Simulation summary

Crystal & Case & Method & Remark & Total intrinsic atomic orbital charge on the outer waters [e] \\
\hline
aqueous [Au(NH3)2]⁺ ion & linear coordination, spin singlet & ωB97M-V/SMD//B3LYP-D4 with 12 explicit outer waters & - & 0.13 \\
aqueous [NbO(HPO4)(OH)2(H2O)]⁻ ion & octahedral, singlet, ligand bound by 2 phosphoryl O, protonated at phosphoryl O; ligand, in any protonation state: phosphate & ωB97M-V/SMD//B3LYP-D4 with 12 explicit outer waters & - & 0.03 \\
aqueous [Al(C2F3O2)(H2O)5]²⁺ ion & octahedral, singlet, ligand bound by 1 carboxyl O; ligand, in any protonation state: trifluoroacetate & ωB97M-V/SMD//B3LYP-D4 with 12 explicit outer waters & - & 0.81 \\
aqueous [Pb(C6H5N3)(H2O)4]²⁺ ion & roughly square pyramidal, singlet, ligand bound by 1 ring N, protonated at ring N; ligand, in any protonation state: benzotriazole & ωB97M-V/SMD//B3LYP-D4 with 12 explicit outer waters & - & 0.37 \\
aqueous [Ce(SO4)2(OH)(H2O)5]²⁻ & dodecahedral, doublet, ligand bound by 2 sulfuryl O; ligand, in any protonation state: sulfate & ωB97M-V/SMD//B3LYP-D4 with 12 explicit outer waters & - & -0.48 \\
[RuF4(OH)2]²⁻ dianion in the aqueous phase & octahedral, S = 1 & ωB97M-V/SMD//B3LYP-D4 with 12 explicit outer waters & - & -0.52 \\
aqueous [HfCl3(OH)2(H2O)]⁻ ion & singlet state, octahedral geometry & ωB97M-V/SMD//B3LYP-D4 with 12 explicit outer waters & - & -0.10 \\
[CoCl5(H2O)]²⁻ dianion in the aqueous phase & singlet state, octahedral geometry & ωB97M-V/SMD//B3LYP-D4 with 12 explicit outer waters & a species may have a lower form; a closed shell was kept, though an open one is lower & -0.28 \\
[RuF3(H2O)3] in aqueous solution & octahedral, spin multiplicity 2 & ωB97M-V/SMD//B3LYP-D4 with 12 explicit outer waters & - & 0.15 \\
aqueous [VO(C2H5NO2)(OH)2(H2O)2]⁺ ion & octahedral, singlet, ligand bound by 1 carboxyl O, protonated at amine N; ligand, in any protonation state: glycinate & ωB97M-V/SMD//B3LYP-D4 with 12 explicit outer waters & - & 0.32 \\
triply charged cation [Fe(C2H9N2)(OH)(H2O)4]³⁺ in water & octahedral, sextet, ligand bound by 1 amine N, protonated at amine N; ligand, in any protonation state: ethylenediamine & ωB97M-V/SMD//B3LYP-D4 with 12 explicit outer waters & - & 0.64 \\
[Ge(H2PO4)2(OH)2(H2O)] in aqueous solution & trigonal bipyramidal, singlet, ligand bound by 2 phosphoryl O, protonated at phosphoryl O ×4; ligand, in any protonation state: phosphate & ωB97M-V/SMD//B3LYP-D4 with 12 explicit outer waters & a species may have a lower form & 0.40 \\
aqueous [Ta(CHO2)(OH)4(H2O)] & octahedral, singlet, ligand bound by 1 carboxyl O; ligand, in any protonation state: formate & ωB97M-V/SMD//B3LYP-D4 with 12 explicit outer waters & - & 0.17 \\
aqueous [PbF3]⁻ ion & TPY-3 geometry, singlet spin state & ωB97M-V/SMD//B3LYP-D4 with 12 explicit outer waters & - & -0.40 \\
aqueous [MoCl(OH)4(H2O)]⁻ ion & octahedral, S = 1 & ωB97M-V/SMD//B3LYP-D4 with 12 explicit outer waters & - & -0.25 \\
aqueous [B(C3H2O4)(OH)2]⁻ ion & tetrahedral, singlet, ligand bound by 2 carboxyl O; ligand, in any protonation state: malonate & ωB97M-V/SMD//B3LYP-D4 with 12 explicit outer waters & - & -0.22 \\